Simulation summary

formula & space group & functional & result & lab value \\
\hline
K₃Sb & P6₃/m, No. 176 & GGA-PBE & formation energy -0.39 eV/atom & K3Sb (hexagonal DO18, P63/mmc): formation enthalpy = -188 kJ/mol (298 K) \\
Zr4NiIr & I422 & r²SCAN & formation energy -0.52 eV/atom & - \\
Ba₂CaB₂O₆ & C2/m, No. 12 & r²SCAN & density 4.72 g/cm³; energy above competing phases -35 meV/atom; cohesive energy 6.34 eV/atom & - \\
BiB₂O₄Br & P1̄, No. 2 & r²SCAN & density 5.28 g/cm³; energy above competing phases 57 meV/atom; cohesive energy 5.43 eV/atom & - \\